triclinic Al<sub>5</sub>B<sub>20</sub>CN<sub>24</sub> (space group P1, No. 1) was studied in MS-PBEl, where its max. atomic spin moment m<sub>s</sub> equals 0.300 Bohr magnetons.
Within WC, a (010)-oriented monoclinic LiAs surface (space group P2<sub>1</sub>/c, No. 14) (10.5 Å thick) is found to have a surface energy per unit area of 0.74 J/m².
cubic NbMo<sub>3</sub> (space group Fm-3m, No. 225) was studied in DFT (PBEsol), where its density of electronic states g(E) within roughly 0.4 eV on either side of the Fermi level equals 0.525 states/eV per atom.
Within DFT (PBEsol), copper on the palladium site (Cu<sub>Pd</sub>) in tetragonal Nb<sub>2</sub>MnPd (space group P4/mmm, No. 123) (1 out of 8) is found to have a density of electronic states g(E) within roughly 0.4 eV on either side of the Fermi level of 0.857 states/eV per atom.
Within r2SCAN+SOC, tetragonal ordered W<sub>1.5</sub>Mo<sub>0.5</sub>CuAl<sub>5</sub> (space group P4/mmm, No. 123) is found to have a density of electronic states g(E) within roughly 0.4 eV on either side of the Fermi level of 0.128 states/eV per atom.
Within r2SCAN meta-GGA, boron on the silicon site (B<sub>Si</sub>) (site 2 of 4) in tetragonal CSi<sub>7</sub> (space group P-4m2, No. 115) (1 out of 28) is found to have a density of electronic states g(E) within roughly 0.4 eV on either side of the Fermi level of 0.119 states/eV per atom.
A neutral Ca interstitial in CaPd2Sn (space group P63/mmc) (32-atom cell, from the pure elements) was studied in SOGGA (remark: doubtful: it includes the strain energy of another functional's geometry), where its E<sub>f</sub> equals -0.06 eV.
a (0001)-oriented rhombohedral Fe<sub>2</sub>Co<sub>3</sub> surface (space group R-3m, No. 166) (10.1 Å thick) was studied in DFT (PBEsol) (remark: not the ground state), where its density of electronic states g(E) within roughly 0.2 eV on either side of the Fermi level equals 1.376 states/eV per atom, its DOS spin polarization near E<sub>F</sub> equals -57.89 % and its max. atomic spin moment m<sub>s</sub> equals 2.313 Bohr magnetons.